crystal, case, functional, remark, result
aminated m-HfO2(001) with 3.8 bridging NH2/nm² and 3.8 bridging OH/nm², "O atom (bonded to C) of intact adsorbed CO2, adsorbed at an areal density of 0.95/nm²", r2SCAN ΔSCF on r2SCAN+rVV10 geometries, "its lab check passed, but had no case like this; the surface is metastable, as it has a lower form; at best metastable, as a reacted form is lower", "core-level O 1s binding energy (from the vacuum level of the adsorbate-free surface, calibrated to one measured line) 535.68 eV; core-level O 1s binding-energy shift (relative to the substrate's own line) 0.97 eV; initial-state part of the O 1s shift (relative to the substrate's own line) -0.43 eV; final-state (screening) part of the O 1s shift (relative to the substrate's own line) 1.40 eV"
α-cristobalite SiO2(101) with 2.4 OSiMe3 and 2.4 OH per nm², "O atom (in a molecule with no bond to the surface; bonded to C; accepting an H bond from O) of intact adsorbed benzaldehyde, coverage 0.61 per nm²", r2SCAN ΔSCF on r2SCAN+rVV10 geometries, "its lab check passed, but had no case like this; one of several forms of this termination; at best metastable, as a reacted form is lower", "core-level O 1s binding energy (from the vacuum level of the adsorbate-free surface, calibrated to one measured line) 537.09 eV; core-level O 1s binding-energy shift (relative to the substrate's own line) -0.17 eV; initial-state part of the O 1s shift (relative to the substrate's own line) 0.54 eV; final-state (screening) part of the O 1s shift (relative to the substrate's own line) -0.71 eV"
amorphous Al2O3 surface at a coverage of 7.2 OH per nm², "surface O atom (bonded to Al, and to Ta of the adsorbate; accepting an H bond from O; 0.3 Å below the adsorbate-free surface's top heavy atom) beside reacted Ta(NtBu)(NEt2)3 (turned into C16H41N4Ta (with H2 from the slab, on O)), adsorbed at an areal density of 0.45/nm²", r2SCAN ΔSCF on r2SCAN+rVV10 geometries, "its lab check passed, but had no case like this; one small patch, and a learned potential made the glass; the surface is metastable, as it has a lower form; other products may be lower", "core-level O 1s binding energy (from the vacuum level of the adsorbate-free surface, calibrated to one measured line) 534.88 eV; core-level O 1s binding-energy shift (relative to the substrate's own line) -1.15 eV; initial-state part of the O 1s shift (relative to the substrate's own line) -0.51 eV; final-state (screening) part of the O 1s shift (relative to the substrate's own line) -0.64 eV"
"hydroxylated wurtzite ZnO(0001), with 5.6 bridging OH per nm²", "surface O atom (bonded to H and Zn, and to Si of the adsorbate; donating an H bond to O; 0.6 Å above the adsorbate-free surface's top heavy atom) beside intact adsorbed SiH2I2, coverage 0.92 per nm²", r2SCAN ΔSCF on r2SCAN+rVV10 geometries, "its lab check passed, but had no case like this; the slab has an unscreened polarization field; the slab's own field lowers the top's lines by roughly 0.2 eV against the substrate's; at best metastable, as a reacted form is lower; a bond of the surface opens", "core-level O 1s binding energy (from the vacuum level of the adsorbate-free surface, calibrated to one measured line) 534.83 eV; core-level O 1s binding-energy shift (relative to the substrate's own line) 1.55 eV; initial-state part of the O 1s shift (relative to the substrate's own line) 0.50 eV"